According to GGA-PBE, Ag2 Al1 Li1 in P4/mmm, #123 (under biaxial strain of +1% in the (001) plane) has a lattice parameter a of 3.246 Å, a c lattice constant of 6.151 Å, a crystallographic density Dx of 6.396 g/cc, a mean nearest-neighbour (NN) spacing of 2.760 Å, a min. Li–1NN distance of 2.757 Å and a distance from lithium to the furthest atom in its first coordination sphere of 2.757 Å.
At the PBE+U level, Ca1 Ge1 O6 V2 in Cc, #9 shows a lattice parameter a of 10.44 Å, a b-axis length of 8.966 Å, a c lattice constant of 5.543 Å and a conventional unit-cell parameter β of 104.1 °.
At the GGA-PBE level, ordered Si0.5Ge0.5 in P-3m1, #164 shows a lattice parameter a of 3.952 Å, a c lattice constant of 19.58 Å, a crystallographic density Dx of 3.789 g/cc, a mean nearest-neighbour (NN) spacing of 2.423 Å, a min. Si–1NN distance of 2.404 Å and a distance from silicon to the furthest atom in its first coordination sphere of 2.450 Å.
At the GGA-PBE level, Ba4PbTi5O15 in P4/mmm (+0.75% biaxial strain in the (001) plane) shows a lattice parameter a of 4.040 Å, a c lattice constant of 19.93 Å, a crystallographic density Dx of 6.309 g/cc, a mean nearest-neighbour (NN) spacing of 2.170 Å, a min. Ba–1NN distance of 2.845 Å and a distance from barium to the furthest atom in its first coordination sphere of 2.857 Å.
At the GGA-PBE level, tantalum dioxyfluoride (TaO2F) in P4/mmm, #123 (-2.4% [001] uniaxial strain) shows a lattice parameter a of 3.891 Å, a c lattice constant of 4.010 Å, a crystallographic density Dx of 6.344 g/cc, a mean nearest-neighbour (NN) spacing of 1.960 Å, a min. F–1NN distance of 2.005 Å and a distance from fluorine to the furthest atom in its first coordination sphere of 2.005 Å.
At the r²SCAN level, TiHf2NbC4 in C2/m (+1.6% biaxial strain in the (100) plane) shows a lattice parameter a of 10.54 Å, a b-axis length of 3.251 Å, a c lattice constant of 5.627 Å, a crystallographic density Dx of 9.553 g/cc, a mean nearest-neighbour (NN) spacing of 2.259 Å and a min. Hf–1NN distance of 2.290 Å.
At the GGA-PBEsol level, ordered Ge0.25Si0.75O2 in Immm, #71 (under biaxial strain of -0.75% in the (001) plane) shows a lattice parameter a of 5.431 Å, a b-axis length of 5.945 Å, a c lattice constant of 6.052 Å, a crystallographic density Dx of 4.842 g/cc, a mean nearest-neighbour (NN) spacing of 1.772 Å and a min. Ge–1NN distance of 1.846 Å.
According to GGA-PBE, Ge1 Ni3 Pd3 Si2 in P-6, #174 has a lattice parameter a of 6.221 Å, a c lattice constant of 3.528 Å, a crystallographic density Dx of 8.763 g/cc, a mean nearest-neighbour (NN) spacing of 2.399 Å, a min. Si–1NN distance of 2.351 Å and a distance from silicon to the furthest atom in its first coordination sphere of 2.528 Å.
At the GGA-PBEsol level, H6 Zn1 Zr1 in R-3m, #166 (at p = 5 GPa) shows a lattice parameter a of 3.301 Å, a c lattice constant of 16.23 Å, a crystallographic density Dx of 5.292 g/cc, a mean nearest-neighbour (NN) spacing of 1.859 Å, a min. Zn–1NN distance of 1.715 Å and a distance from zinc to the furthest atom in its first coordination sphere of 1.715 Å.
According to PBE+D3(BJ), ordered GaSe0.5S0.5 in P3m1, #156 (+3% [1-100] uniaxial strain) has a lattice parameter a of 3.771 Å, a c lattice constant of 31.08 Å, a crystallographic density Dx of 4.428 g/cc, a mean nearest-neighbour (NN) spacing of 2.422 Å, a min. Se–1NN distance of 2.465 Å and a distance from selenium to the furthest atom in its first coordination sphere of 2.483 Å.
At the GGA-PBE level, Pb6S3SeTe2 in C2/m (-1% biaxial strain in the (100) plane) shows a lattice parameter a of 14.67 Å, a b-axis length of 4.358 Å, a c lattice constant of 12.34 Å, a crystallographic density Dx of 7.765 g/cc, a mean nearest-neighbour (NN) spacing of 3.034 Å and a min. Se–1NN distance of 3.101 Å.
According to GGA-PBEsol, Hf1 O4 V1 in Cmmm, #65 (+2.25% [001] uniaxial strain) has a lattice parameter a of 6.457 Å, a b-axis length of 6.551 Å, a c lattice constant of 3.150 Å, a crystallographic density Dx of 7.314 g/cc, a mean nearest-neighbour (NN) spacing of 1.952 Å and a min. V–1NN distance of 1.895 Å.
At the GGA-PBE level, chromium diantimonide (CrSb2) in Fdd2, #43 shows a lattice parameter a of 12.05 Å, a b-axis length of 13.83 Å, a c lattice constant of 6.641 Å, a crystallographic density Dx of 7.097 g/cc and a mean nearest-neighbour (NN) spacing of 2.699 Å. Experimentally, CrSb2 (loellingite, Pnnm) has a density of 7.24 g/cm³.
According to GGA-PBE, Al3GaN4 in C2/m (at 6 GPa) has a lattice parameter a of 9.603 Å, a b-axis length of 2.895 Å, a c lattice constant of 5.016 Å, a crystallographic density Dx of 4.999 g/cc, a mean nearest-neighbour (NN) spacing of 2.030 Å and a mean distance d_avg of the 6 nearest atoms from the Al site of 2.036 Å.
At the DFT-LDA level, PZT 50/50 (Pb2ZrTiO6) in P4mm, #99 (under biaxial strain of -0.5% in the (001) plane) shows a lattice parameter a of 3.947 Å, a c lattice constant of 8.349 Å, a crystallographic density Dx of 8.292 g/cc, a mean nearest-neighbour (NN) spacing of 2.053 Å, a min. Zr–1NN distance of 1.972 Å and a distance from zirconium to the furthest atom in its first coordination sphere of 2.031 Å.
At the r²SCAN level, gamma-TiH in P42/mmc (-2.4% biaxial strain in the (001) plane) shows a lattice parameter a of 2.879 Å, a c lattice constant of 4.659 Å, a crystallographic density Dx of 4.203 g/cc, a mean nearest-neighbour (NN) spacing of 1.852 Å, a min. Ti–1NN distance of 1.852 Å and a distance from titanium to the furthest atom in its first coordination sphere of 1.852 Å.
At the GGA-PBE level, rhombohedral double perovskite Ba2BiTaO6 shows a lattice parameter a of 6.141 Å, a c lattice constant of 14.82 Å, a crystallographic density Dx of 7.831 g/cc, a mean nearest-neighbour (NN) spacing of 2.190 Å, a min. Bi–1NN distance of 2.367 Å and a distance from bismuth to the furthest atom in its first coordination sphere of 2.367 Å.
At the GGA-PBEsol level, Mo1 Nb1 O8 Ti2 in C2/m, #12 (at p = 8 GPa) shows a lattice parameter a of 9.368 Å, a b-axis length of 5.767 Å, a c lattice constant of 4.670 Å, a crystallographic density Dx of 5.432 g/cc, a mean nearest-neighbour (NN) spacing of 1.945 Å and a min. Mo–1NN distance of 1.958 Å.
At the GGA-PBEsol level, ordered Ni2Ge0.5Si0.5 in P-6m2, #187 (at p = 2.5 GPa) shows a lattice parameter a of 3.914 Å, a c lattice constant of 4.949 Å, a crystallographic density Dx of 8.484 g/cc and a mean nearest-neighbour (NN) spacing of 2.318 Å.
At the GGA-PBE level, Au1 Co1 In2 in Cmmm, #65 (under biaxial strain of +2% in the (100) plane) shows a lattice parameter a of 5.459 Å, a b-axis length of 9.810 Å, a c lattice constant of 9.462 Å, a crystallographic density Dx of 9.548 g/cc, a mean nearest-neighbour (NN) spacing of 2.755 Å and a min. Au–1NN distance of 2.729 Å.
At the GGA-PBEsol level, a two-dimensional structure of S4 Sn1 Ti1 shows a lattice parameter a of 3.489 Å, a b-axis length of 6.211 Å, a mean nearest-neighbour (NN) spacing of 2.458 Å and a distance between the outermost atomic planes of 2.904 Å.
According to GGA-PBE, Ga2Al2GeO8 in C2/m (-2.4% uniaxial strain along [001]) has a lattice parameter a of 12.20 Å, a b-axis length of 3.019 Å, a c lattice constant of 9.156 Å, a crystallographic density Dx of 4.662 g/cc, a mean nearest-neighbour (NN) spacing of 1.821 Å and a min. O–1NN distance of 1.765 Å.
At the GGA-PBE level, Cd5 Hg1 S2 Se4 in P3m1, #156 shows a lattice parameter a of 4.333 Å, a c lattice constant of 21.22 Å, a crystallographic density Dx of 5.500 g/cc, a mean nearest-neighbour (NN) spacing of 2.630 Å, a min. Hg–1NN distance of 2.627 Å and a distance from mercury to the furthest atom in its first coordination sphere of 2.715 Å.
At the GGA-PBE level, Mg5 O6 Zn1 in C2/m, #12 (under biaxial strain of +2% in the (001) plane) shows a lattice parameter a of 10.19 Å, a b-axis length of 3.076 Å, a c lattice constant of 8.435 Å, a crystallographic density Dx of 3.933 g/cc, a mean nearest-neighbour (NN) spacing of 2.104 Å and a min. O–1NN distance of 2.095 Å.